DFT results

Si5Ge2Sn3 (Cm), +1% biaxial strain in the (001) plane by PET-OMat-S (machine-learned potential) -> volume 25.4 Å³ per atom